Simulation summary

CN adsorbate on NiSi<sub>2</sub>(111), Si-terminated / r²SCAN+rVV10//rev-vdW-DF2 (remark: the same calculation in rev-vdW-DF2 missed its lab check) / energy of formation from CH<sub>4</sub>(g), NH<sub>3</sub>(g) and H<sub>2</sub>(g) 2.86 eV
Mo(OH) adsorbed on the Mo (110) facet / optB88-vdW//rev-vdW-DF2 (remark: the same calculation in rev-vdW-DF2 missed its lab check) / formation energy referenced to solid Mo and gas-phase H<sub>2</sub>O and H<sub>2</sub> -0.07 eV
CCHCHCCHCC adsorbed on Ru(10-15) / RPBE//rev-vdW-DF2 (remark: the same calculation in rev-vdW-DF2 missed its lab check) / formation energy referenced to gas-phase CH<sub>4</sub> and H<sub>2</sub> 8.79 eV
OSiO adsorbed on Al/Ni-terminated NiAl(110) / optB88-vdW//rev-vdW-DF2 (remark: the same calculation in rev-vdW-DF2 missed its lab check) / energy of formation from H<sub>2</sub>O(g), SiH<sub>4</sub>(g) and H<sub>2</sub>(g) -2.61 eV
O interstitial defect in amorphous InGaZnO<sub>4</sub>, cooling rate = 270 K/ps, at a site where it rests at charge 0 as a peroxide ion, with O bonded to Zn at 1.94 Å, Zn at 1.98 Å, and O bonded to Zn at 1.93 Å, In at 2.15 Å, Fermi level at the conduction band minimum, against ½O2 / DD-PBE0 (remark: a learned potential made the glass; not checked against measurements, and a related check on crystals missed; one site in one model) / E<sub>f</sub> (q = 0) 1.06 eV / E<sub>f</sub> (q = -2) -1.15 eV
Rh(acac) adsorbed on Rh(211), acac: acetylacetonate / rev-vdW-DF2 (remark: this method missed its lab check) / formation energy referenced to solid Rh and gas-phase CH<sub>4</sub>, H<sub>2</sub>O and H<sub>2</sub> 3.99 eV
Al(N(CH3)2)2Cp adsorbed on Al-terminated Al3Ti(110) / optB88-vdW//rev-vdW-DF2 (remark: the same calculation in rev-vdW-DF2 missed its lab check) / formation energy E<sub>f</sub> with respect to Al(N(CH<sub>3</sub>)<sub>2</sub>)2Cp(g) -2.73 eV / formation energy referenced to solid Al and gas-phase CH<sub>4</sub>, NH<sub>3</sub> and H<sub>2</sub> 6.19 eV
F_O defect in a-In-Zn-O (In/Zn = 1/5), O site, host d(O–Zn) = 1.93, 1.99, 2.04, 2.07 Å, E<sub>F</sub> = E<sub>CBM</sub>, μ = ½E(F<sub>2</sub>) and ½E(O<sub>2</sub>) / hybrid DFT (HSE06) (remark: a learned potential made the glass; not checked against measurements; one site in one model) / E<sub>f</sub> (q = +1) -1.31 eV
Ir(EtCp) adsorbed on Ir(111) / rev-vdW-DF2 (remark: this method missed its lab check) / formation energy referenced to solid Ir and gas-phase CH<sub>4</sub> and H<sub>2</sub> 5.80 eV
cyclo[C(CH<sub>2</sub>CH<sub>3</sub>)(SiCl<sub>2</sub>)CHCHCHCH] on Ru/Si-terminated RuSi(110) in the CsCl structure type / optB88-vdW//rev-vdW-DF2 (remark: the same calculation in rev-vdW-DF2 missed its lab check) / formation energy ΔE<sub>f</sub> with respect to gaseous CH<sub>4</sub>, SiH<sub>4</sub>, HCl and H<sub>2</sub> 3.39 eV
SiCl<sub>2</sub>F adsorbate on TaSi<sub>2</sub>(10-12), Si-terminated / optB88-vdW//rev-vdW-DF2 (remark: the same calculation in rev-vdW-DF2 missed its lab check) / formation energy ΔE<sub>f</sub> with respect to gaseous HF, SiH<sub>4</sub>, HCl and H<sub>2</sub> -3.78 eV
CHNC* on ScSi(010) (Sc/Si termination, cell with c < a < b) / optB88-vdW//rev-vdW-DF2 (remark: the same calculation in rev-vdW-DF2 missed its lab check; the program warned about an electronic state) / energy of formation from CH<sub>4</sub>(g), NH<sub>3</sub>(g) and H<sub>2</sub>(g) 3.42 eV
Ta(NH)I<sub>2</sub>_ad on N-term. ε-TaN(10-11) / optB88-vdW//rev-vdW-DF2 (remark: the same calculation in rev-vdW-DF2 missed its lab check) / formation energy referenced to solid Ta and gas-phase HI, NH<sub>3</sub> and H<sub>2</sub> -6.16 eV
interstitial H in a non-crystalline In-Ga-Zn mixed oxide (In:Ga:Zn = 4:2:3 by moles of metal), site mean, E<sub>F</sub> set to the CBM, μ = ½E(H<sub>2</sub>) / HSE06 (relaxed in HSE06) (remark: a learned potential made the glass; not checked against measurements; some of its traps are shallow in r2SCAN, and may ionise in a larger cell) / E<sub>f</sub> (q = -1) 0.70 eV
interstitial Cl in a non-crystalline In-Ga-Zn mixed oxide (In:Ga:Zn = 1:3:6 by moles of metal), at a site where it relaxes in charge state -1 to a chloride ion with one Cl–Ga bond of 2.49 Å and two Cl–Zn bonds of 2.53 and 2.70 Å, Fermi level at the CBM, relative to ½Cl<sub>2</sub> / HSE06 (relaxed in HSE06) (remark: a learned potential made the glass; not checked against measurements; one site in one model) / E<sub>f</sub> (q = -1) -0.99 eV
N on O's site in amorphous In-Ga-Zn oxide (In:Ga:Zn = 5:1:6), at an O site originally bonded to Zn at 2.02 Å, In at 2.14 Å, Zn at 2.24 Å, In at 2.36 Å, Fermi level at the conduction band minimum, against ½N2 and ½O2 / hybrid DFT (HSE06) (remark: a learned potential made the glass; not checked against measurements, and a related check on crystals missed; a single hole may be bound too weakly; one site in one model) / E<sub>f</sub> (q = 0) 4.67 eV
Co(PF<sub>3</sub>)<sub>3</sub> adsorbed on the Co/Si-terminated CoSi<sub>2</sub>(110) surface / rev-vdW-DF2 (remark: this method missed its lab check) / formation energy referenced to solid Co and gas-phase HF, PH<sub>3</sub> and H<sub>2</sub> -7.69 eV
SiBr* on Si-terminated t-MoSi<sub>2</sub>(112) / RPBE//rev-vdW-DF2 (remark: the same calculation in rev-vdW-DF2 missed its lab check; the surface itself rearranges) / energy of formation from SiH<sub>4</sub>(g), HBr(g) and H<sub>2</sub>(g) -0.68 eV